amorphous In-Ga-Zn oxide (In:Ga:Zn = 2:1:3), O atom (bonded to 1 In and 2 Zn; 3.27 Å from the defect) at an O vacancy holding two H (charge +2; as one H on metal and a hydroxyl; the missing O was bonded to 3 In and 1 Zn; nearest metals In at 2.1 Å, In at 2.1 Å, Zn at 2.5 Å, In at 2.6 Å and Zn at 3.2 Å) | r2SCAN (remark: such values missed their lab check; a learned potential made the glass) | NQCC C_Q for ¹⁷O 4.09 MHz | EFG asymmetry parameter η 0.82
amorphous indium-zinc oxide (2:1 In:Zn), O atom (bonded to 2 In and 2 Zn; 3.62 Å from the defect) at interstitial H (charge +1; as a hydroxyl; nearest metals In at 2.6 Å, Zn at 2.6 Å, In at 2.7 Å, In at 2.7 Å and In at 3.0 Å) | HSE06 on r2SCAN geometries (remark: such values missed their lab check; a learned potential made the glass; includes a lasting rearrangement of the glass) | NQCC C_Q for ¹⁷O -3.50 MHz
amorphous In-Ga-Zn oxide (In:Ga:Zn = 2:1:2), O atom (bonded to 1 Ga and 2 Zn; 3.97 Å from the defect) at interstitial H (charge -1; as a hydroxyl; nearest metals Zn at 2.5 Å, In at 2.8 Å, In at 3.0 Å, In at 3.1 Å and Zn at 3.2 Å) | HSE06 on r2SCAN geometries (remark: such values missed their lab check; a learned potential made the glass; metals trap two of the electrons, and in HSE06 such forms are almost never as stable as charge +1) | NQCC C_Q for ¹⁷O 4.50 MHz
In-Ga-Zn oxide (amorphous, 4:1:1 metal atomic ratio), O atom (bonded to 3 In and 1 Zn at 2.04 to 2.36 Å), defect-free, quenched sample 6 | LAK on r2SCAN geometries (remark: such values missed their lab check; a learned potential made the glass) | NQCC C_Q for ¹⁷O 3.39 MHz
amorphous gallium-zinc oxide (5:1 Ga:Zn), O atom (bonded to 3 Ga; 3.09 Å from the defect) at interstitial H (charge -1; as a hydroxyl; nearest metals Ga at 2.4 Å, Ga at 2.5 Å, Ga at 2.9 Å, Ga at 3.0 Å and Ga at 3.2 Å) | HSE06 on r2SCAN geometries (remark: such values missed their lab check; a learned potential made the glass; metals trap two of the electrons; includes a lasting rearrangement of the glass) | NQCC C_Q for ¹⁷O 6.04 MHz
amorphous gallium-zinc oxide (1:2 Ga:Zn), O atom (bonded to 1 Ga and 2 Zn; 2.45 Å from the defect) at interstitial H (charge -1; as a hydroxyl; nearest metals Zn at 2.2 Å, Zn at 2.4 Å, Zn at 2.4 Å, Zn at 2.4 Å and Zn at 2.7 Å) | HSE06 on r2SCAN geometries (remark: such values missed their lab check; a learned potential made the glass; metals trap two of the electrons, and in HSE06 such forms are almost never as stable as charge +1; includes a lasting rearrangement of the glass) | NQCC C_Q for ¹⁷O 4.38 MHz
amorphous In-Ga-Zn oxide (In:Ga:Zn = 1:4:1), O atom (bonded to 3 Ga; 2.66 Å from the defect) at an O vacancy (charge 0; the missing O was bonded to 3 Ga; nearest metals Ga at 1.4 Å, Ga at 1.7 Å, Ga at 2.0 Å, Ga at 3.3 Å and Ga at 3.7 Å) | LAK on r2SCAN geometries (remark: such values missed their lab check; a learned potential made the glass; includes a lasting rearrangement of the glass) | NQCC C_Q for ¹⁷O 5.94 MHz
In-Ga-Zn oxide (amorphous, 2:1:1 metal atomic ratio), O atom (bonded to 1 In, 2 Ga and 1 Zn; 2.78 Å from the defect) at an O vacancy (charge +2; the missing O was bonded to 2 In and 1 Ga; nearest metals In at 2.0 Å, In at 2.3 Å, Ga at 2.5 Å, In at 3.1 Å and In at 3.4 Å) | HSE06 on r2SCAN geometries (remark: such values missed their lab check; a learned potential made the glass; includes a lasting rearrangement of the glass) | NQCC C_Q for ¹⁷O 2.69 MHz
In-Ga-Zn oxide (amorphous, 3:2:1 metal atomic ratio), O atom (bonded to 3 In; to 4 In without the defect; 2.40 Å from the defect) at an O vacancy holding two H (charge +2; as one H on metal and a hydroxyl; the missing O was bonded to 2 In, 1 Ga and 1 Zn; nearest metals Zn at 1.8 Å, Ga at 1.9 Å, In at 2.8 Å, In at 2.8 Å and In at 3.2 Å) | HSE06 on r2SCAN geometries (remark: such values missed their lab check; a learned potential made the glass; the sign means little, as η is near 1) | NQCC C_Q for ¹⁷O -4.95 MHz
In-Ga-Zn oxide (amorphous, 1:3:6 metal atomic ratio), O atom (bonded to 2 Ga and 2 Zn; 3.07 Å from the defect) at an O vacancy (charge 0; the missing O was bonded to 2 Ga and 2 Zn; nearest metals Ga at 1.5 Å, Zn at 1.6 Å, Zn at 2.3 Å, Ga at 2.7 Å and Ga at 3.5 Å) | LAK on r2SCAN geometries (remark: such values missed their lab check; a learned potential made the glass) | NQCC C_Q for ¹⁷O -1.85 MHz
amorphous indium-gallium oxide (2:1 In:Ga), O atom (bonded to 3 In; to 3 In and 1 Ga without the defect; 3.16 Å from the defect) at an O vacancy holding one H (charge -1; as H on metal; the missing O was bonded to 1 In and 2 Ga; nearest metals Ga at 1.7 Å, Ga at 1.9 Å, In at 1.9 Å, In at 3.2 Å and In at 3.3 Å) | LAK on r2SCAN geometries (remark: such values missed their lab check; a learned potential made the glass; it may ionize in a larger cell; metals trap two of the electrons, and in HSE06 such forms are almost never as stable as charge +1) | NQCC C_Q for ¹⁷O 3.62 MHz
In-Ga-Zn oxide (amorphous, 5:1:6 metal atomic ratio), O atom (bonded to 1 In, 1 Ga and 2 Zn; to 1 In and 3 Zn without the defect; 3.43 Å from the defect) at an O vacancy holding one H (charge +1; as H on metal; the missing O was bonded to 4 Zn; nearest metals Zn at 1.9 Å, Zn at 1.9 Å, Zn at 1.9 Å, Zn at 2.2 Å and Ga at 3.4 Å) | r2SCAN (remark: such values missed their lab check; a learned potential made the glass) | NQCC C_Q for ¹⁷O 2.42 MHz | EFG asymmetry parameter η 0.63